DFT results

compound & symmetry & system & functional & remark & formation energy per atom [eV per atom] \\
\hline
SrPdAl3 & I4mm & - & DFT (PBEsol) & - & -0.53 \\
orthorhombic Ag2MgSe4Te & Imma, orthorhombic & - & hybrid DFT (HSE06) & doubtful: it includes the strain energy of another functional's geometry & -0.34 \\
VSn2S4Se2 & C2/m & - & DFT-LDA & doubtful: it includes the strain energy of another functional's geometry & -0.57 \\
tetragonal Au3Ba2GeZn4 & P-4m2, tetragonal & - & PET-OMAD-S (machine-learned potential) & - & -0.44 \\
triclinic CuC4NH3I & P-1, triclinic & - & DFT-LDA & doubtful: it includes the strain energy of another functional's geometry & -0.11 \\
ScZrS3 & P-6c2 & - & SCAN & doubtful: it includes the strain energy of another functional's geometry & -1.97 \\
monoclinic PtS6SnZr & Cm, monoclinic & - & DFT-LDA & doubtful: it includes the strain energy of another functional's geometry & -0.88 \\
monoclinic AsLi2S3SeTl & Cm, monoclinic & - & SevenNet-0 (machine-learned potential) & doubtful: it relaxed to a cell whose proportions differ from the given one's by over 8% & -0.63 \\
orthorhombic LaRhSi2 & Cmcm, orthorhombic & - & DFT (r2SCAN) & doubtful: it includes the strain energy of another functional's geometry & -0.99 \\
monoclinic As2Ni3Sb2 & P21/c, monoclinic & - & DFT-LDA & doubtful: it includes the strain energy of another functional's geometry & -0.27 \\
Pt4Cu3Al & C2/m & - & DFT (PBEsol) & doubtful: it relaxed to a cell whose proportions differ from the given one's by over 8% & -0.44 \\
orthorhombic Br3ClMgRb2 & Immm, orthorhombic & - & MS-B86bl & doubtful: it includes the strain energy of another functional's geometry & -1.75 \\
tetragonal Cu2MoTi3 & P4/mmm, tetragonal & - & SevenNet-0 (machine-learned potential) & - & -0.19 \\
tetragonal Co5CuTi4 & P4/mmm, tetragonal & - & r2SCAN+rVV10 & doubtful: it includes the strain energy of another functional's geometry & -0.21 \\
Re2SeTe3 & P-1 & sheet, 1 layer & rVV10 & - & 0.02 \\
trigonal AgAu2Cu2In4Pd3 & P3m1, trigonal & - & SevenNet-0 (machine-learned potential) & - & -0.22 \\
monoclinic C2OSZr8 & C2/m, monoclinic & - & SCAN & doubtful: it includes the strain energy of another functional's geometry & -1.14 \\
Ta6RhNi & Pm-3 & - & LAK & doubtful: it includes the strain energy of another functional's geometry & -0.18 \\
hexagonal FeGa3Sc3Sn2 & P-62m, hexagonal & - & hybrid DFT (HSE06) & doubtful: it includes the strain energy of another functional's geometry & -0.42 \\
orthorhombic CdPb2SeSn2Te4 & Amm2, orthorhombic & - & vdW-DF & doubtful: it includes the strain energy of another functional's geometry & -0.37 \\
hexagonal Ir3Ru7 & P-6m2, hexagonal & - & SCAN+rVV10 & doubtful: it includes the strain energy of another functional's geometry & 0.01 \\
tetragonal Rh4Sc5Zr & P4/mmm, tetragonal & - & DFT (r2SCAN) & - & -0.86 \\
orthorhombic FNiO2 & C2221, orthorhombic & - & DFT (PBEsol) & - & -0.76 \\
orthorhombic Ba3OSn & Imma, orthorhombic & - & MACE-MPA-0+D3(BJ) (machine-learned potential) & - & -1.53 \\
monoclinic Au2HfHgLi2 & Cm, monoclinic & - & AM05 & - & -0.36 \\
trigonal FeINaO6 & P312, trigonal & - & vdW-DF2 & doubtful: it includes the strain energy of another functional's geometry & -1.04 \\
PdNb2Se2S4 & C2/m & - & PET-MAD-S 1.6 (machine-learned potential) & doubtful: it includes the strain energy of another functional's geometry & -0.93 \\
rhombohedral MnPdTe2 & R3m, rhombohedral & - & DFT (r2SCAN) & doubtful: it includes the strain energy of another functional's geometry & -0.39 \\
triclinic Al2HgSe2Te2 & P1, triclinic & - & vdW-DF3-opt1 & doubtful: it includes the strain energy of another functional's geometry & -0.51 \\
tetragonal Fe2Mn5Ni3 & P4/mmm, tetragonal & - & hybrid DFT (HSE06) & doubtful: it includes the strain energy of another functional's geometry & 0.08 \\
Ba2Ag3In6 & P-62m & - & DFT (PBEsol) & - & -0.31 \\
rhombohedral Al2Mo3Ti3 & R32, rhombohedral & - & SevenNet-0 (machine-learned potential) & - & -0.44 \\